Computed values

formula  symmetry  case  functional  theoretical smallest direct gap [eV]  observed
tetragonal SnO2 (tin dioxide)  No. 87  [001] axis strained uniaxially by +1.6%  mBJ  3.250  unstrained SnO2 (P42/mnm): band gap = 3.6 eV (bulk)
monoclinic ordered Zr0.5Ti0.5SiO4  No. 6  -  B3LYP  6.361  -
Pb3Zr2SnO9  Cm  -  r²SCAN  3.522  -
monoclinic GeSi2  No. 12  -  HSEsol  1.052  -
CdHgPBr  Pmm2  at 2 GPa  GGA-PBEsol  1.135  -
tetragonal AlTlTe2  No. 140  -  HSE06@PBE  1.013  -
InP (indium phosphide)  -  -  WC  0.340  band gap = 1.34 eV (298 K)
cubic perovskite cesium strontium fluoride  -  -  GW (G0W0@PBE)  9.563  -